Simulation summary

Crystal & System & Functional & Remark & QCC C_Q for Zn-67 [MHz] & Asymmetry parameter η of the electric field gradient tensor \\
\hline
amorphous InGaZnO4 & Zn atom (bonded to 4 O; 3.28 Å from the defect) at interstitial H (charge +1; as a hydroxyl; nearest metals Ga at 2.4 Å, Ga at 2.5 Å, In at 2.5 Å, In at 2.6 Å and Zn at 3.3 Å) & r²SCAN & such values missed their lab check; a learned potential made the glass & -20.3 & 0.86 \\